Compound, System, Theory, Remark, "Ionization energy of occupied level 24, counted from the highest, degenerate levels grouped [eV]", "Ionization energy of occupied level 25, counted from the highest, degenerate levels grouped [eV]"
gaseous GeF4(thf), name: tetrafluoro(tetrahydrofuran)germanium, G0W0@ωB97X-D3(BJ)//ωB97X-D3(BJ), not checked against measurements, 36.4, 37.1